Simulation summary

TaPt3S2Se6 (Pm), +1% biaxial strain in the (010) plane / PBE+D3(BJ) / lattice parameter along the a axis: 8.311 Å / lattice parameter b: 3.597 Å / c: 8.343 Å / mass density: 8.765 g/cc / mean nearest-neighbor separation: 2.460 Å / shortest Se–neighbor distance in the first coordination shell: 2.477 Å
PbZrO$_{2}$Se (P4mm, No. 99), +1% equibiaxial strain in (100) / DFT-LDA / average electron effective mass: 0.63 m_e
α-quartz silicon(IV) oxide, -1% uniaxial strain parallel to [0001] / Vashishta (force field) / strain-induced change in total energy: 0.272 meV per atom / uniaxial stress σ (positive in tension): -0.705 GPa
Bi$_{2}$ScIn$_{3}$Sb$_{2}$Te$_{12}$, freestanding sheet, strained -1.5% along both in-plane axes / DFT (PBE) / mean nearest-neighbor separation: 2.951 Å / thickness between the outermost atoms: 7.442 Å / shortest In–neighbor distance in the first coordination shell: 2.900 Å / d$_{max}$ from In to its first coordination shell: 3.237 Å
GdNi$_{2}$Si$_{3}$ (P6/mmm, No. 191) / PET-OMat-S (machine-learned potential) / elastic stiffness constant C$_{44}$: 63.90 GPa
RuO4 (C2/c), at 2 GPa / rev-vdW-DF2 (remark: doubtful) / hole effective mass m$_{h}$* harmonically averaged over directions: 2.094 m_e
Pt$_{4}$Pd (C2/m, No. 12) / DFT (PBEsol) / average volume per atom: 14.9 Å³ per atom
Lu$_{2}$ScAlO$_{6}$ (P4/mmm, No. 123) / DFT (PBE) / average volume per atom: 11.3 Å³ per atom
cubic perovskite rubidium triiodoplumbate / PET-OMat-S (machine-learned potential) / polycrystalline shear modulus in the Voigt-Reuss-Hill approximation: 6.22 GPa / Young's modulus E in the Hill approximation: 16.32 GPa / elastic stiffness constant C$_{11}$: 35.13 GPa / elastic stiffness constant C$_{12}$: 4.23 GPa / elastic stiffness constant C$_{44}$: 3.01 GPa / ν$_{H}$: 0.313
trirutile zinc tantalate, -2.4% uniaxial deformation along [110], cell otherwise fixed / DFT (PBE) / mean nearest-neighbor separation: 1.997 Å / shortest O–neighbor distance in the first coordination shell: 1.973 Å / d$_{max}$ from O to its first coordination shell: 2.167 Å
WMoO$_{4}$ (P-42$_{1}$m, No. 113) / PET-MAD-S 1.6 (machine-learned potential) (remark: without LO-TO splitting) / ω$_{max}$(Γ): 817 cm⁻¹
SnAu (P63mc), on the lattice of SnGe / DFT (PBE) (remark: doubtful) / total DOS at the Fermi energy: 0.594 states/eV per atom / average v$_{F}$: 6.905 10⁵ m/s